Simulation summary

With r²SCAN+SOC, we obtain for Nb substituting for Sc in ScCu5Sn2 in P4/mmm (1 in 4) an energy of substitution of 1.28 eV.
With HLE17, we obtain for tungsten-site yttrium (Y_W) in 2H-WTe2 in P6_3/mmc, no. 194 (1 of 8 replaced) a largest local magnetic moment (spin contribution) of 0.333 μB.
With PBEsol, we obtain for the neutral oxygen vacancy (V_O) (next to 2 Cd and 2 Zn) in MgCdZnO3 in P-4m2, no. 115 (48-atom cell, chemical potentials of the pure elements) a formation enthalpy of 2.82 eV.
Calculations on neutral lithium in an interstitial position (Li_i) in SrBi2HfO6 in R3, no. 146 (30 atoms/cell) with optPBE-vdW yield a calculated widest gap in the density of states around E_F of 1.350 eV and a calculated HOMO-LUMO gap of 0.235 eV.